{"compound": "bare TiN(100)", "system": "reaction Ru(tmm)(CO)3 → Ru(tmm)(CO)2* + CO* (Ru(tmm)(CO)3 = tricarbonyl(trimethylenemethane)ruthenium) at a full inhibitor layer of phenylphosphonic acid (bound by PhPO3H2 → PC6H6O3* + ½ H2; 4.5 per nm²), 1.78 nm² cell", "method": "optB88-vdW//r²SCAN+rVV10", "remark": "not checked against measurements; from a constrained structure, not a true saddle", "ETS − E(separated reactants) [eV]": 3.97, "transition-state energy difference between the inhibited and uninhibited surfaces (inhibited − uninhibited, each at its best site) [eV]": 4.54}
{"compound": "bare Mo(110)", "system": "reaction Al(iBu)3 → C12H26Al* + H* (by C-H scission; Al(iBu)3 = triisobutylaluminium) at a full inhibitor layer of butanethiol (bound by BuSH → C4H9S* + ½ H2; 5.9 per nm²), 1.54 nm² cell, gas at 10 Pa", "method": "transition-state theory on r²SCAN+rVV10", "remark": "not checked against measurements; from a constrained structure, not a true saddle; the inhibitors move aside, over an unknown barrier; with estimated vibrations", "activation energy of the reaction from the adsorbed state, from the local Arrhenius slope at 250 °C [eV]": 3.31, "log10 of the frequency factor for reaction of the adsorbed molecule in s⁻¹ at 250 °C": 11.9, "log10 of the surface reaction rate constant relative to the adsorbed state, k in s⁻¹, T = 250 °C": -20.0, "lg of the reactive collision probability at the surface at 250 °C": -33.8}
{"compound": "bare Cu(111)", "system": "reaction [C6H5N]H* + SiH2(NEt2)2 → [C6H5N]SiH2(NEt2)* + HNEt2 (SiH2(NEt2)2 = bis(diethylamino)silane) at a full inhibitor layer of aniline (bound by aniline → C6H6N* + ½ H2; 5.4 per nm²), less one molecule per cell,, 1.48 nm² cell", "method": "rev-vdW-DF2//r²SCAN+rVV10", "remark": "not checked against measurements; a higher saddle may lie on the way; an unconfirmed saddle", "ETS − E(separated reactants) [eV]": 1.96, "activation barrier from the adsorbed state [eV]": 2.50}
{"compound": "AlN(0001), with NH2 on three in four of the top Al atoms and NH3 on the rest, carrying the product of RuCpEt(CO)2 → Ru(C5H5)Et(CO)* + CO", "system": "reaction Ru(C5H5)Et(CO)* + H2 → RuH(C5H5)(CO)* + C2H6, 1.00 nm² supercell", "method": "optB88-vdW//r²SCAN+rVV10", "remark": "not checked against measurements; other bonds change too; the gaseous product is hardly bound there; the polar slab has an unscreened field; the precursor's own reaction is doubtful", "reaction energy from the separated reactants to the adsorbed products [eV]": -0.49}
{"compound": "clean (0001) surface of cobalt", "system": "dicarbonyl(cyclopentadienyl)cobalt adsorbed on a full inhibitor layer of aniline (bound by aniline → C6H6N* + ½ H2; 2.0 per nm²), 1.47 nm² supercell", "method": "r²SCAN+rVV10", "remark": "not checked against measurements; the inhibitors move aside, over an unknown barrier", "E_ads of the molecule (negative = bound) [eV]": -0.80}
{"compound": "amorphous HfO2 with 6.7 OH per nm²", "system": "reaction [C3H3N2]H* + Hf(NMe2)4 → [C3H3N2]Hf(NMe2)3* + HNMe2 (Hf(NMe2)4 = tetrakis(dimethylamido)hafnium) at a full inhibitor layer of imidazole (bound by imidazole + OH* → C3H3N2* + H2O; 3.3 per nm²), less one molecule per cell,, 1.19 nm² cell, gas at 10 Pa", "method": "transition-state theory on HSE06-D3(BJ)//r²SCAN+rVV10", "remark": "not checked against measurements; an unconfirmed saddle; one patch of a glass that a learned potential made; other bonds change too; with estimated vibrations", "log₁₀ of the net reaction rate per surface site (s⁻¹) at 150 °C, side reactions ignored": 4.1, "log₁₀ of the net reaction rate per surface site (s⁻¹) at 250 °C, side reactions ignored": 4.1, "log₁₀ of the net reaction rate per surface site (s⁻¹) at 350 °C, side reactions ignored": 4.0}
{"compound": "clean (110) surface of tungsten", "system": "reaction MoOCl4 → MoOCl3* + Cl* at a full inhibitor layer of aniline (bound by aniline → C6H6N* + ½ H2; 2.7 per nm²), surface cell area 1.48 nm², p = 10 Pa", "method": "transition-state theory on optB88-vdW//r²SCAN+rVV10", "remark": "not checked against measurements; with estimated vibrations", "log₁₀ of the net reaction rate per surface site (s⁻¹) at 250 °C, side reactions ignored": -14.4, "log₁₀ of the net reaction rate per surface site (s⁻¹) at 400 °C, side reactions ignored": -8.3, "log₁₀ of the net reaction rate per surface site (s⁻¹) at 550 °C, side reactions ignored": -4.3}
{"compound": "Si0.5Ge0.5(100)-(2×1), with one H on each dimer atom", "system": "reaction Ge-H* + MoO2Cl2 → Ge-Cl* + MoHO2Cl, 1.22 nm² cell", "method": "optB88-vdW//r²SCAN+rVV10", "remark": "not checked against measurements; one random arrangement of the alloy", "reaction energy from the separated reactants to the adsorbed products [eV]": 0.07, "overall reaction energy, separated reactants to separated products [eV]": 0.58, "byproduct desorption energy, E_des [eV]": 0.51}